Simulation summary

compound  space group  system  theory  result
MgIn2Sb  Cm, monoclinic  -  DFT (PBEsol)  a 9.528 angstrom; b-axis lattice constant 4.105 angstrom; c-axis length 5.487 angstrom; density ρ 6.130 g/cm3; average nearest-neighbor distance ⟨dNN⟩ 2.952 angstrom; Sb–neighbour distance averaged over the 7 closest atoms 3.088 angstrom
Mg2Si  -  slab model of the (111) surface, thickness t ≈ 15 Å  DFT (PBEsol)  a 4.472 angstrom; average nearest-neighbor distance ⟨dNN⟩ 2.710 angstrom; thickness excluding van der Waals radii 12.42 angstrom
MnSiN2  Pna21  In substituting for Si, 1 in 8  r2SCAN meta-GGA  a 5.336 angstrom; b-axis lattice constant 6.487 angstrom; c-axis length 5.090 angstrom; doped-site bond distance d_avg, averaged over the 4 nearest neighbours 2.095 angstrom; atomic volume change ΔΩ/Ω0 2.908 %
Cd2AsCl  P3m1, trigonal  -1.2% biaxial strain in the (0001) plane, indexed on the ordered cell  DFT (PBE)  a 4.454 angstrom; c-axis length 7.170 angstrom